crystal; symmetry; method; result
CrCm2N4; Pnma; r2SCAN meta-GGA; "number of 2p electrons per nitrogen atom in filled states 3.9; centroid of the occupied N 2p PDOS (E_VBM = 0) -2.87 eV"
Sr2Rh2Al3; C2/m; r2SCAN meta-GGA; "number of 4d electrons per rhodium atom in filled states 8.7; band center ε_4d − EF of occupied Rh states -2.47 eV; number of 3p electrons per aluminum atom in filled states 2.3; band center ε_3p − EF of occupied Al states -2.72 eV"
LaCuMgTe3; P2_1/m; r²SCAN+rVV10; "number of 5d electrons per lanthanum atom in filled states 1.9; number of 4f electrons per lanthanum atom in filled states 0.2; centroid of the occupied La 4f PDOS (E_VBM = 0) -1.66 eV; number of 3d electrons per copper atom in filled states 9.8; centroid of the occupied Cu 3d PDOS (E_VBM = 0) -2.51 eV; number of 5s electrons per tellurium atom in filled states 1.8"
Y7Ni5In6Ge3; P-6; r2SCAN meta-GGA; "number of 5p electrons per indium atom in filled states 2.3; band center ε_5p − EF of occupied In states -2.59 eV; number of 4s electrons per germanium atom in filled states 1.3; band center ε_4s − EF of occupied Ge states -8.83 eV; number of 4p electrons per germanium atom in filled states 3.2; band center ε_4p − EF of occupied Ge states -2.61 eV"
UIrSn; P-62m; r2SCAN meta-GGA; "number of 5s electrons per tin atom in filled states 1.2; band center ε_5s − EF of occupied Sn states -8.11 eV; number of 5p electrons per tin atom in filled states 2.5; band center ε_5p − EF of occupied Sn states -3.40 eV"
Ba2CaYTe4; P2/m; r²SCAN+rVV10; "number of 5p electrons per barium atom in filled states 6.0; band center ε_5p − EF of occupied Ba states -14.76 eV; number of 4d electrons per yttrium atom in filled states 2.0; number of 5s electrons per tellurium atom in filled states 1.8; band center ε_5s − EF of occupied Te states -12.01 eV; number of 5p electrons per tellurium atom in filled states 5.2"
La2AcGaN4; Cmcm; r2SCAN meta-GGA; "number of 5d electrons per lanthanum atom in filled states 1.5; centroid of the occupied La 5d PDOS (E_VBM = 0) -2.05 eV; number of 4f electrons per lanthanum atom in filled states 0.2; centroid of the occupied La 4f PDOS (E_VBM = 0) -1.17 eV; number of 4s electrons per gallium atom in filled states 0.8; centroid of the occupied Ga 4s PDOS (E_VBM = 0) -7.66 eV"
SrCrIn5; P4/mmm; r2SCAN meta-GGA; "number of 3d electrons per chromium atom in filled states 5.0; band center ε_3d − EF of occupied Cr states -1.87 eV; number of 5s electrons per indium atom in filled states 1.3; band center ε_5s − EF of occupied In states -5.18 eV; number of 5p electrons per indium atom in filled states 2.1; band center ε_5p − EF of occupied In states -2.52 eV"
Mg4Pt2GaSi; P-6m2; r2SCAN meta-GGA; "number of 3p electrons per silicon atom in filled states 3.6; band center ε_3p − EF of occupied Si states -3.78 eV"
Co4NiRh; P-1; r2SCAN meta-GGA; "number of 3d electrons per cobalt atom in filled states 7.7; band center ε_3d − EF of occupied Co states -2.94 eV; number of 3d electrons per nickel atom in filled states 8.8; band center ε_3d − EF of occupied Ni states -2.22 eV; number of 4d electrons per rhodium atom in filled states 8.4; band center ε_4d − EF of occupied Rh states -3.33 eV"
Zn3FeCr8S16; R3m; r2SCAN meta-GGA; "number of 3p electrons per sulfur atom in filled states 4.8; centroid of the occupied S 3p PDOS (E_VBM = 0) -3.66 eV"
ScRu2Ga; Fm-3m; r2SCAN meta-GGA; "number of 4p electrons per gallium atom in filled states 2.2; band center ε_4p − EF of occupied Ga states -3.13 eV"
CaNi5Sn3; Cmcm; r2SCAN meta-GGA; "number of 3d electrons per nickel atom in filled states 9.0; band center ε_3d − EF of occupied Ni states -1.82 eV; number of 5s electrons per tin atom in filled states 1.5; band center ε_5s − EF of occupied Sn states -8.02 eV; number of 5p electrons per tin atom in filled states 3.1; band center ε_5p − EF of occupied Sn states -3.33 eV"
MgCdS2; Pna21; r2SCAN meta-GGA; "number of 4d electrons per cadmium atom in filled states 10; centroid of the occupied Cd 4d PDOS (E_VBM = 0) -7.12 eV; number of 3p electrons per sulfur atom in filled states 5.4; centroid of the occupied S 3p PDOS (E_VBM = 0) -1.58 eV"
CsPO2F2; Pnma; r2SCAN meta-GGA; "number of 5p electrons per cesium atom in filled states 6.0; centroid of the occupied Cs 5p PDOS (E_VBM = 0) -5.15 eV; number of 3p electrons per phosphorus atom in filled states 1.1; centroid of the occupied P 3p PDOS (E_VBM = 0) -4.44 eV; number of 2p electrons per oxygen atom in filled states 5.0; centroid of the occupied O 2p PDOS (E_VBM = 0) -1.50 eV"
C4H16N2O8S2Zn; C2/m; r²SCAN+rVV10; "number of 2p electrons per carbon atom in filled states 3.2; centroid of the occupied C 2p PDOS (E_VBM = 0) -4.28 eV; number of 2p electrons per oxygen atom in filled states 4.9; centroid of the occupied O 2p PDOS (E_VBM = 0) -2.59 eV; number of 3p electrons per sulfur atom in filled states 1.2; centroid of the occupied S 3p PDOS (E_VBM = 0) -5.80 eV"
GdAuSnTe3; Cmcm; r²SCAN+rVV10; "number of 5d electrons per gadolinium atom in filled states 2.0; number of 4f electrons per gadolinium atom in filled states 7.1; centroid of the occupied Gd 4f PDOS (E_VBM = 0) -5.72 eV; number of 5d electrons per gold atom in filled states 9.7; centroid of the occupied Au 5d PDOS (E_VBM = 0) -4.52 eV; number of 5s electrons per tin atom in filled states 1.9"
CsAgHgS2; Cmme; r²SCAN+rVV10; "number of 3p electrons per sulfur atom in filled states 5.0; centroid of the occupied S 3p PDOS (E_VBM = 0) -2.20 eV"
Y4Ni3Bi8; P-4m2; r²SCAN+rVV10; "number of 6p electrons per bismuth atom in filled states 3.5; band center ε_6p − EF of occupied Bi states -2.93 eV"
Ir3Te4S2; C2/m; r2SCAN meta-GGA; "number of 5d electrons per iridium atom in filled states 7.9; band center ε_5d − EF of occupied Ir states -3.32 eV; number of 5s electrons per tellurium atom in filled states 1.8; band center ε_5s − EF of occupied Te states -12.34 eV; number of 5p electrons per tellurium atom in filled states 3.9; band center ε_5p − EF of occupied Te states -4.33 eV"
ScInSn; Cmcm; r2SCAN meta-GGA; "number of 5s electrons per tin atom in filled states 1.4; band center ε_5s − EF of occupied Sn states -7.33 eV; number of 5p electrons per tin atom in filled states 2.9; band center ε_5p − EF of occupied Sn states -2.76 eV"
C30H32N4O2S2; P-1; r²SCAN+rVV10; "number of 2p electrons per carbon atom in filled states 2.8; centroid of the occupied C 2p PDOS (E_VBM = 0) -5.03 eV; number of 1s electrons per hydrogen atom in filled states 0.7; centroid of the occupied H 1s PDOS (E_VBM = 0) -5.93 eV; number of 2p electrons per oxygen atom in filled states 4.3; centroid of the occupied O 2p PDOS (E_VBM = 0) -5.42 eV"
Mg3In4Al; I4/mmm; r2SCAN meta-GGA; "number of 5s electrons per indium atom in filled states 1.4; band center ε_5s − EF of occupied In states -5.32 eV; number of 5p electrons per indium atom in filled states 2.5; band center ε_5p − EF of occupied In states -3.30 eV; number of 3p electrons per aluminum atom in filled states 2.1; band center ε_3p − EF of occupied Al states -3.76 eV"
Th2PuS3; C2/m; r2SCAN meta-GGA; "number of 6d electrons per thorium atom in filled states 2.7; number of 5f electrons per thorium atom in filled states 0.6; band center ε_5f − EF of occupied Th states -2.16 eV; number of 6d electrons per plutonium atom in filled states 2.2; number of 5f electrons per plutonium atom in filled states 5.6; band center ε_5f − EF of occupied Pu states -0.91 eV"